Calculated properties

Ca$_4$Sb$_2$S (space group #139)
functional: DFT (LDA)
formation energy from the elements: -1.4 eV atom⁻¹

TiRuRhAl (space group F-43m)
functional: PET-OMat-S (machine-learned potential)
formation energy from the elements: -0.9 eV atom⁻¹